DFT results

Q: What does DFT (PBEsol) give for Ca$_2$SrP$_2$O$_8$ (space group No. 166) (uniaxial strain ε = +1.2% along [0001])?
A: The volume is 11.7 Å³/atom.

Task: estimate the PET-MAD-S 1.6 (machine-learned potential) result for NaAgO (space group No. 216).
Answer: lowest optical phonon at the zone centre (negative if imaginary) 126.7 cm⁻¹